{"compound": "otherwise H-covered Ge(001)-2×1, with its top layer of Si", "system": "gain peak (mostly the antisymmetric stretch of H bonded to two Si) in the infrared difference spectrum (after less before, reacting groups only, field normal to the surface, 20 cm-1 line width) of the step Cl* + H* → HCl(g) (with both atoms from the first of two neighbouring top atoms that aren't dimerised (SiH-Cl and SiH-H); each site atom also has an outer H), computational cell 2.6 nm² in area", "method": "r2SCAN+rVV10", "remark": "the product may have lower forms", "harmonic frequency [cm-1]": 1618}